Simulation summary

optB88-vdW predicts that Pd-site Cu (CuPd) (12-fold site) in monoclinic La3Pd5Si (C2/m) (1 in every 20 substituted) has a density of states within about 0.4 eV of the Fermi energy of 0.521 states/eV per atom.

LDA predicts that Bi-site Sn (SnBi) in tetragonal Sr4BiP2 (I-42d) (x_Sn = 25%) has a density of states within about 0.4 eV of the Fermi energy of 0.687 states/eV per atom.